First-principles data

compound, case, theory, remark, "infrared intensity (per cell, field normal to the surface) [km/mol]"
clean Si(100)-p(2×2) with buckled dimers, "band of the Si-Cl stretch of Cl bonded to Si (mixed with the motion of the slab's own bonds; one mode per cell) at the reacting site after the step HfCl4 → HfCl3* + Cl*, 1.2 nm² per periodic cell", PBEsol, not checked against measurements; the product may have lower forms, 16
(0001) surface of β-Si₃N₄ bearing 6.0 NH₂ and 6.0 NH per square nanometer, "band of the symmetric N-H stretch of hydrogen-bonded NH2 bonded to Si (the lower in wavenumber of 2 such; 2 modes per cell) at the reacting site after the step N-MoF5* + N2H4 → N-MoF4(NHNH2)* + HF (earlier: MoF6 binds at N-H and loses F as HF; one surface proton had also moved), 1.5 nm² per periodic cell", PBEsol, not checked against measurements; the product may have lower forms, 11
(101) surface of α-cristobalite SiO₂ with 4.9 Q³ silanols/nm², "band of the bend of OH bonded to Si (mixed with the Si-O stretch of OH bonded to Si; 2 modes per cell) at the reacting site before the step O-HfCl3* + NH3 → O-HfCl2(NH2)* + HCl (earlier: HfCl4 binds at O-H and loses Cl as HCl), 1.6 nm² per periodic cell", rev-vdW-DF2, not checked against measurements, 91